GaInO$_{4}$Zn (space group #10), point defect Mn$_{Ga}$, Ga and Zn ordered in rows, charge 0, spin 2, about Cs symmetry, nucleus: Zn with 4 O at 1.97 to 2.03 Å, 3.13 Å from the atom with the most spin, mean of 2 alike; DD-PBE0 on HSE06 geometries (remark: the isotropic part lacks core polarization); isotropic ⁶⁷Zn hyperfine coupling a 1.91 MHz; axial ⁶⁷Zn hyperfine coupling b (A∥ = a + 2b) 0.18 MHz
wurtzite ZnO (space group P63mc), Ag on Zn's site, charge +1, spin 1, about Cs symmetry, nucleus: Zn with 4 O at 1.95 to 2.03 Å, 3.24 Å from the atom with the most spin; r²SCAN on HSE06 geometries (remark: the isotropic part lacks core polarization); isotropic ⁶⁷Zn hyperfine coupling a -5.40 MHz; axial ⁶⁷Zn hyperfine coupling b (A∥ = a + 2b) 0.60 MHz